Simulation summary

YbGeTe3 (P-31m) by r2SCAN+rVV10 => Drude plasma energy ħΩ_p 1.37 eV, root-mean-square Fermi velocity 1.59 ×10⁵ m/s, interconnect figure of merit ρλ 54.6 ×10⁻¹⁶ Ω m², ωp,min 1.18 eV, ħω_p (max) 1.45 eV, resistivity–mean free path product along the best axis 50.4 ×10⁻¹⁶ Ω m²